[r²SCAN with semicore states] amorphous In-Zn oxide (In:Zn = 1:5), Zn atom (bonded to 4 O at 1.93 to 2.08 Å), defect-free, quenched sample 4 (remark: such values missed their lab check; a learned potential made the glass; the sign means little, as η is near 1): C_Q (e²qQ/h) of ⁶⁷Zn = 24.7 MHz
[LAK on r²SCAN geometries] amorphous In-Zn oxide (In:Zn = 1:2), Zn atom (bonded to 5 O at 1.91 to 2.40 Å), defect-free, quenched sample 3 (remark: such values missed their lab check; a learned potential made the glass): C_Q (e²qQ/h) of ⁶⁷Zn = -19.5 MHz
[HSE06 on r²SCAN geometries] a-In-Zn-O (cation ratio In:Zn = 1:3), Zn atom (bonded to 4 O; 3.07 Å from the defect) at an O vacancy holding one H (charge -1; as H on metal; the missing O was bonded to 1 In and 3 Zn; nearest metals Zn at 1.9 Å, Zn at 2.0 Å, Zn at 2.1 Å, In at 2.2 Å and Zn at 3.1 Å) (remark: such values missed their lab check; a learned potential made the glass; it may ionize in a larger cell; metals trap two of the electrons, and in HSE06 such forms are almost never as stable as charge +1): C_Q (e²qQ/h) of ⁶⁷Zn = 11.0 MHz
[LAK on r²SCAN geometries] amorphous Ga-Zn oxide (Ga:Zn = 1:2), Zn atom (bonded to 5 O; 3.58 Å from the defect) at an O vacancy (charge +2; the missing O was bonded to 1 Ga and 2 Zn; nearest metals Zn at 1.8 Å, Ga at 1.9 Å, Zn at 2.2 Å, Ga at 3.1 Å and Zn at 3.4 Å) (remark: such values missed their lab check; a learned potential made the glass; includes a lasting rearrangement of the glass): C_Q (e²qQ/h) of ⁶⁷Zn = 11.6 MHz
[r²SCAN] amorphous Ga-Zn oxide (Ga:Zn = 1:1), Zn atom (bonded to 4 O; 3.86 Å from the defect) at an O vacancy (charge 0; the missing O was bonded to 2 Ga and 1 Zn; nearest metals Ga at 1.5 Å, Ga at 1.6 Å, Zn at 2.3 Å, Zn at 3.3 Å and Ga at 3.6 Å) (remark: such values missed their lab check; a learned potential made the glass): C_Q (e²qQ/h) of ⁶⁷Zn = -19.3 MHz, electric field gradient asymmetry parameter = 0.72
[r²SCAN with semicore states] a-Ga-Zn-O (cation ratio Ga:Zn = 1:5), Zn atom (bonded to 4 O at 1.92 to 2.08 Å) (the higher in coupling of 2 such), pristine, quenched model 4 (remark: such values missed their lab check; a learned potential made the glass): C_Q (e²qQ/h) of ⁶⁷Zn = 26.3 MHz
[LAK on r²SCAN geometries] amorphous In-Ga-Zn oxide (In:Ga:Zn = 2:1:3), Zn atom (bonded to 4 O; 3.56 Å from the defect) at an O vacancy holding one H (charge -1; as H on metal; the missing O was bonded to 2 In and 2 Zn; nearest metals In at 1.4 Å, In at 2.3 Å, Zn at 2.4 Å, Zn at 3.1 Å and Zn at 3.1 Å) (remark: such values missed their lab check; a learned potential made the glass; it may ionize in a larger cell; metals trap two of the electrons, and in HSE06 such forms are almost never as stable as charge +1; the sign means little, as η is near 1): C_Q (e²qQ/h) of ⁶⁷Zn = 21.4 MHz